DFT results

vacuum-separated HfO₂ (011) slab containing 8 cation layers and constructed from the monoclinic structure (space group P21/c), with 1 × (O added as a peroxide) on each face per 37 Å² cell
functional: r2SCAN+rVV10
remark: the same calculation in HSE06 missed its lab check; the k-mesh can miss a band edge
mean bulk-based ionization potential (IP) of the top and bottom surfaces: 7.69 eV

a free-standing (110) film of 8 cation layers cut from polar orthorhombic (Pca21) ZrO2, polar axis c, with 4 H2O taken up on each face per 37 Å² cell
functional: r2SCAN+rVV10
remark: the same calculation in HSE06 missed its lab check; some molecules are loosely bound and turn easily; sensitive to the arrangement of H; the k-mesh can miss a band edge
mean bulk-based ionization potential (IP) of the top and bottom surfaces: 6.80 eV

suspended 4-cation-layer-thick TiO₂ membrane cut parallel to the (110) plane of anatase (I41/amd), bare
functional: one-shot HSE06 on r2SCAN+rVV10 orbitals and geometries
remark: not checked against measurements; the k-mesh can miss a band edge
mean ionization potential (IP) of the top and bottom surfaces: 8.22 eV

unsupported 6-cation-layer slab model of the (112̄0) surface of α-Al₂O₃ (corundum, R3̄c), indexed on a 4.8 × 4.8 × 13.0 Å cell, with 5 H2O taken up on each face per 36 Å² cell
functional: r2SCAN+rVV10
remark: the same calculation in HSE06 missed its lab check; some molecules are loosely bound and turn easily; sensitive to the arrangement of H; the k-mesh can miss a band edge
mean bulk-based ionization potential (IP) of the top and bottom surfaces: 7.32 eV

vacuum-separated Hf₀.₅Zr₀.₅O₂ (001) slab containing 8 cation layers and constructed from the monoclinic structure (space group P21/c), Hf and Zr in alternate planes, with 2 × (O replaced by 2 F) on each face per 27 Å² cell
functional: HSE06 on r2SCAN+rVV10 geometries
remark: this method missed its lab check; the k-mesh can miss a band edge
ionisation potential from the bulk valence band maximum at the higher-vacuum-level face: 10.32 eV
ionization energy (IE) from the bulk VBM to the lower of the two faces' vacuum levels: 10.22 eV

wurtzite ZnO (0001) slab model (space group P63mc, 3 cation layers, no substrate), 2×2 cell, with 2 × (F⁻ added on the positive face and H⁺ added on the negative face) per 36 Å² cell
functional: HSE06 on r2SCAN+rVV10 geometries
remark: not checked against measurements; sensitive to the arrangement of H; the k-mesh can miss a band edge
IE (positive polar face): 7.58 eV
E_vac − E_VBM at the negative polar surface: 5.86 eV
electron affinity χ of the positively poled surface: 4.55 eV
χ (P⁻ surface): 2.83 eV
theoretical energy gap (counting any surface states): 3.03 eV

free-standing fluorite (Fm-3m) CeO₂(110) slab with 8 cation layers, with 2 × (O replaced by NH) on each face per 42 Å² cell
functional: HSE06 on r2SCAN+rVV10 geometries
remark: not checked against measurements; sensitive to the arrangement of H; the k-mesh can miss a band edge
mean ionization potential (IP) of the top and bottom surfaces: 5.02 eV
E_ea averaged over the two sides: 2.68 eV
theoretical energy gap (counting any surface states): 2.34 eV